DFT results

[DFT-r2SCAN] Ba6HfO8 (barium hafnium oxide) (Fm-3m, No. 225), at 300 K: frequency below which heat is carried in 100 nm grains (50%) = 58 cm-1, frequency below which heat is carried in 100 nm grains (90%) = 299 cm-1
[DFT-r2SCAN] GdBi2O4Cl (P4/mmm), at 300 K: median speed (heat carriers along the best direction) = 1.9 km/s, median lifetime (heat carriers along the best direction) = 11 ps
[HSE06+SOC] La3Ga5SiO14 (P3, No. 143), electrons: Seebeck coefficient at 900 K (doping 1e+18 per cm³) = -523 μV/K, Seebeck coefficient at 900 K (doping 1e+19 per cm³) = -326 μV/K, Seebeck coefficient at 900 K (doping 1e+20 per cm³) = -148 μV/K
[r2SCAN+SOC] LaV3O9 (lanthanum vanadium oxide) (C2221, No. 20), electrons (remark: The electrons are so heavy that they may hop rather than move in bands, which the calculation assumes): Seebeck coefficient at 300 K (doping 1e+18 per cm³) = -666 μV/K, Seebeck coefficient at 300 K (doping 1e+19 per cm³) = -468 μV/K, Seebeck coefficient at 300 K (doping 1e+20 per cm³) = -273 μV/K, Seebeck coefficient at 300 K (doping 1e+21 per cm³) = -98 μV/K
[HSE06+SOC] Bi2SeS2 (Immm, No. 71): undoped conductivity over relaxation time (c, 300 K) = 0.00026 ×10¹⁸ per Ω m s, undoped conductivity over relaxation time (c, 600 K) = 0.047 ×10¹⁸ per Ω m s, undoped conductivity over relaxation time (c, 900 K) = 0.39 ×10¹⁸ per Ω m s
[HSE06+SOC] AgScS2 (silver scandium sulfide) (P-3m1, No. 164): undoped conductivity over relaxation time (900 K) = 8.2e-05 ×10¹⁸ per Ω m s
[r2SCAN+rVV10] InSiS3 (P-31m, No. 162): mean phonon frequency (In) = 112 cm-1, mean phonon frequency (Si) = 394 cm-1, mean phonon frequency (S) = 252 cm-1
[r2SCAN+rVV10] AlIrBr6 (aluminum iridium bromide) (C2, No. 5), at 600 K: median speed (heat carriers along the worst direction) = 1.1 km/s, median lifetime (heat carriers along the worst direction) = 15 ps